Simulation summary

| Compound | Space group | Method | ΔHf [eV/atom] |
|---|---|---|---|
| ZnGaPS | R3m, no. 160 | PET-OMAD-S (machine-learned potential) | -0.60 |